Calculated properties

Within r2SCAN with spin–orbit coupling, rhombohedral MnCN2 in R-3m, No. 166 is found to have an orbital moments (spins along c, Mn) of 0.002 μB and an orbital moments (spins along a, Mn) of 0.002 μB. Within r2SCAN with spin–orbit coupling, Ag2TiV2Se6 in C2/m is found to have an orbital moments (spins along [1 0 −0.69], Ti) of -0.003 μB and an orbital moments (spins along [1 0 −0.69], V) of -0.031 μB. Within r2SCAN with spin–orbit coupling, orthorhombic V2Rh3Pt3 in Pmmm, No. 47 is found to have an orbital moments (spins along a, V) of -0.011 μB. monoclinic Mn(IO3)2 in P2_1, No. 4 was studied in r2SCAN with spin–orbit coupling, where its orbital moments (spins along [1 0 0.34], Mn) equals 0.003 μB and its orbital moments (spins along [1 0 −1], Mn) equals 0.003 μB. monoclinic CrPd8Au2 in C2/m, No. 12 was studied in r2SCAN with spin–orbit coupling, where its orbital moments (spins along [−0.02 0 1], Cr) equals 0.036 μB and its orbital moments (spins along b, Cr) equals 0.038 μB. cubic La3Fe4Ga4 in I-43m, No. 217 was studied in r2SCAN with spin–orbit coupling, where its orbital moments (spins along [1 0 −1], Fe) equals 0.056 μB, its orbital moments (spins along [1 0 −1], Ga) equals -0.002 μB, its orbital moments (spins along b, Fe) equals 0.053 μB and its orbital moments (spins along b, Ga) equals -0.002 μB. Ni2Pd in Pnma was studied in r2SCAN with spin–orbit coupling, where its orbital moments (spins along c, Pd) equals 0.024 μB and its orbital moments (spins along b, Pd) equals 0.026 μB. Within r2SCAN with spin–orbit coupling, orthorhombic Fe3Pt2 in Fdd2, No. 43 is found to have an orbital moments (spins along a, Pt) of 0.106 μB and an orbital moments (spins along b, Pt) of 0.099 μB. Within r2SCAN with spin–orbit coupling, orthorhombic Co2In2Ga in Immm, No. 71 is found to have an orbital moments (spins along a, In) of -0.003 μB, an orbital moments (spins along a, Ga) of 0.000 μB, an orbital moments (spins along c, In) of -0.003 μB and an orbital moments (spins along c, Ga) of -0.003 μB. MnPt6Au in P4/mmm was studied in r2SCAN with spin–orbit coupling, where its orbital moments (spins along c, Mn) equals 0.033 μB and its orbital moments (spins along a, Mn) equals 0.033 μB. rhombohedral BaFe2O(BO3)2 in R32, No. 155 was studied in r2SCAN with spin–orbit coupling, where its orbital moments (spins along [0.08 0.15 1], Fe) equals 0.013 μB and its orbital moments (spins along a, Fe) equals 0.015 μB. CaMn2O6 in C2/m was studied in r2SCAN with spin–orbit coupling, where its orbital moments (spins along [0.04 0 1], Mn) equals -0.014 μB and its orbital moments (spins along [1 0 −0.02], Mn) equals -0.014 μB.